DFT (r2SCAN) gives an O atom (bonded to 2 In, 1 Ga and 1 Zn; 2.72 Å from the defect) at an O vacancy (charge 0; the missing O was bonded to 1 In, 1 Ga and 1 Zn; nearest metals Ga at 1.4 Å, In at 1.8 Å, Zn at 2.5 Å, In at 3.5 Å and In at 3.5 Å) in amorphous In-Ga-Zn-O (In:Ga:Zn = 1:1:4) (remark: not checked against measurements; a learned potential made the glass; with the core hole its sign may differ) an initial-state ΔBE(O 1s) vs. the O mean in the defect-free film of 0.34 eV and an initial-state ΔBE(O 1s) vs. the same atom without the defect of -0.14 eV.
DFT (r2SCAN) predicts that an O atom (bonded to 2 Ga and 1 Zn; 3.14 Å from the defect) at an O vacancy holding two H (charge 0; as two H on metals; the missing O was bonded to 2 In and 1 Ga; nearest metals In at 1.8 Å, Ga at 1.8 Å, In at 2.3 Å, Ga at 3.1 Å and Ga at 3.2 Å) in amorphous In-Ga-Zn-O (In:Ga:Zn = 1:3:2) (remark: not checked against measurements; a learned potential made the glass; with the core hole its sign may differ) has an initial-state ΔBE(O 1s) vs. the O mean in the defect-free film of 0.35 eV and an initial-state ΔBE(O 1s) vs. the same atom without the defect of 0.01 eV.
DFT (r2SCAN) gives an O atom (bonded to 3 In and 1 Ga; 3.67 Å from the defect) at an O vacancy holding one H (charge +1; as H on metal; the missing O was bonded to 3 In and 1 Ga; nearest metals Ga at 1.9 Å, In at 2.5 Å, In at 2.5 Å, In at 2.6 Å and Ga at 3.3 Å) in a-InGaZnO₄ at a low density of 5.53 g/cm³ (remark: not checked against measurements; a learned potential made the glass; without the cell's charged background, about 0.2 eV higher per unit of positive charge; with the core hole its sign may differ) an initial-state ΔBE(O 1s) vs. the O mean in the defect-free film of 0.01 eV and an initial-state ΔBE(O 1s) vs. the same atom without the defect of 0.10 eV.
DFT (r2SCAN) gives an O atom (bonded to 1 In and 3 Zn; 3.06 Å from the defect) at interstitial H (charge +1; as a hydroxyl; nearest metals Zn at 2.2 Å, Zn at 2.3 Å, Zn at 2.4 Å, In at 2.8 Å and In at 2.9 Å) in amorphous In-Ga-Zn-O (In:Ga:Zn = 5:1:6) (remark: not checked against measurements; a learned potential made the glass; without the cell's charged background, about 0.2 eV higher per unit of positive charge; with the core hole its sign may differ) an initial-state ΔBE(O 1s) vs. the O mean in the defect-free film of 0.14 eV and an initial-state ΔBE(O 1s) vs. the same atom without the defect of 0.10 eV.
DFT (r2SCAN) gives an O atom (bonded to 4 In; 3.40 Å from the defect) at an O vacancy holding one H (charge +1; as H on metal; the missing O was bonded to 3 In and 1 Zn; nearest metals In at 2.0 Å, Zn at 2.5 Å, In at 2.6 Å, In at 2.8 Å and In at 3.0 Å) in a-In-Zn-O (cation ratio In:Zn = 5:1) (remark: not checked against measurements; a learned potential made the glass; without the cell's charged background, about 0.2 eV higher per unit of positive charge; with the core hole its sign may differ) an initial-state ΔBE(O 1s) vs. the O mean in the defect-free film of 0.25 eV and an initial-state ΔBE(O 1s) vs. the same atom without the defect of 0.04 eV.
DFT (r2SCAN) gives an O atom (bonded to 1 Ga and 2 Zn; 2.52 Å from the defect) at interstitial H (charge -1; as H on metal; nearest metals Zn at 1.6 Å, Zn at 1.7 Å, Ga at 2.3 Å, Zn at 2.9 Å and Zn at 3.0 Å) in amorphous In-Ga-Zn-O (In:Ga:Zn = 1:3:6) (remark: not checked against measurements; a learned potential made the glass; usually not the lowest form at this charge; without the cell's charged background, about 0.2 eV higher per unit of positive charge; with the core hole its sign may differ) an initial-state ΔBE(O 1s) vs. the O mean in the defect-free film of -0.29 eV and an initial-state ΔBE(O 1s) vs. the same atom without the defect of 0.03 eV.
DFT (r2SCAN) predicts that an O atom (bonded to 3 In; 2.94 Å from the defect) at an O vacancy holding two H (charge +2; as one H on metal and a hydroxyl; the missing O was bonded to 3 In; nearest metals In at 1.9 Å, In at 2.1 Å, In at 2.3 Å, In at 3.1 Å and Ga at 3.3 Å) in amorphous In-Ga-Zn-O (In:Ga:Zn = 2:1:1) (remark: not checked against measurements; a learned potential made the glass; without the cell's charged background, about 0.2 eV higher per unit of positive charge; with the core hole its sign may differ) has an initial-state ΔBE(O 1s) vs. the O mean in the defect-free film of -0.23 eV and an initial-state ΔBE(O 1s) vs. the same atom without the defect of -0.07 eV.
DFT (r2SCAN) gives an O atom (bonded to 3 Ga; 3.78 Å from the defect) at an O vacancy (charge +2; the missing O was bonded to 3 Ga; nearest metals Ga at 1.9 Å, Ga at 2.1 Å, Ga at 2.3 Å, Ga at 3.0 Å and Ga at 3.1 Å) in Ga₂O₃ in the amorphous state (remark: not checked against measurements; a learned potential made the glass; includes a lasting rearrangement of the glass; without the cell's charged background, about 0.2 eV higher per unit of positive charge; with the core hole its sign may differ) an initial-state ΔBE(O 1s) vs. the O mean in the defect-free film of -0.84 eV and an initial-state ΔBE(O 1s) vs. the same atom without the defect of -0.31 eV.
DFT (r2SCAN) gives an O atom (bonded to 3 Ga and 1 Zn; to 2 Ga and 2 Zn without the defect; 3.97 Å from the defect) at an O vacancy holding one H (charge -1; as H on metal; the missing O was bonded to 3 Ga; nearest metals Ga at 1.8 Å, Ga at 2.0 Å, Ga at 2.3 Å, In at 2.8 Å and Ga at 2.9 Å) in amorphous In-Ga-Zn-O (In:Ga:Zn = 1:4:1) (remark: not checked against measurements; a learned potential made the glass; metals trap two of the electrons, and in HSE06 such forms are almost never as stable as charge +1; includes a lasting rearrangement of the glass; without the cell's charged background, about 0.2 eV higher per unit of positive charge; with the core hole its sign may differ) an initial-state ΔBE(O 1s) vs. the O mean in the defect-free film of -0.40 eV and an initial-state ΔBE(O 1s) vs. the same atom without the defect of -0.11 eV.
DFT (r2SCAN) gives an O atom (bonded to 1 In and 2 Ga; 2.66 Å from the defect) at an O vacancy holding two H (charge 0; as two H on metals; the missing O was bonded to 2 In, 1 Ga and 1 Zn; nearest metals In at 1.8 Å, Ga at 2.1 Å, Zn at 2.4 Å, In at 2.4 Å and In at 3.4 Å) in amorphous In-Ga-Zn oxide (In:Ga:Zn = 2:3:1) (remark: not checked against measurements; a learned potential made the glass; with the core hole its sign may differ) an initial-state ΔBE(O 1s) vs. the O mean in the defect-free film of 0.22 eV and an initial-state ΔBE(O 1s) vs. the same atom without the defect of 0.04 eV.
DFT (r2SCAN) predicts that an O atom (bonded to 2 In and 1 Ga; to 3 In and 1 Ga without the defect; 3.64 Å from the defect) at interstitial H (charge -1; as a hydroxyl; nearest metals Ga at 2.5 Å, In at 2.7 Å, Ga at 3.2 Å, In at 3.2 Å and Ga at 3.5 Å) in amorphous In-Ga-Zn oxide (In:Ga:Zn = 2:2:1) (remark: not checked against measurements; a learned potential made the glass; it may ionize in a larger cell; metals trap two of the electrons, and in HSE06 such forms are almost never as stable as charge +1; includes a lasting rearrangement of the glass; without the cell's charged background, about 0.2 eV higher per unit of positive charge; with the core hole its sign may differ) has an initial-state ΔBE(O 1s) vs. the O mean in the defect-free film of -0.49 eV and an initial-state ΔBE(O 1s) vs. the same atom without the defect of -0.75 eV.
DFT (r2SCAN) gives an O atom (bonded to 3 In and 1 Zn; 2.96 Å from the defect) (the higher in shift of 2 such) at an O vacancy holding one H (charge -1; as H on metal; the missing O was bonded to 1 Ga and 2 Zn; nearest metals In at 1.6 Å, In at 1.8 Å, Zn at 1.9 Å, Zn at 3.5 Å and In at 3.6 Å) in amorphous In-Ga-Zn-O (In:Ga:Zn = 5:1:3) (remark: not checked against measurements; a learned potential made the glass; it may ionize in a larger cell; metals trap two of the electrons, and in HSE06 such forms are almost never as stable as charge +1; without the cell's charged background, about 0.2 eV higher per unit of positive charge; with the core hole its sign may differ) an initial-state ΔBE(O 1s) vs. the O mean in the defect-free film of 0.17 eV and an initial-state ΔBE(O 1s) vs. the same atom without the defect of 0.11 eV.